At the r2SCAN on r2SCAN+rVV10 geometries level, a substrate-free Hf0.5Zr0.5O2 film with a thickness of 6 cation layers, cut parallel to the (001) plane of the polar Pca21 crystal (polar c axis, alternating Hf and Zr planes, 2 H2O adsorbed on each surface per 26 Å² cell, surfaces labeled by the as-cut polarization) (remark: not checked against measurements; the film left that phase as it relaxed, and what it became depends on the search; sensitive to the arrangement of H) shows a ΔE_vac (P+ surface minus P− surface) of 0.00 eV.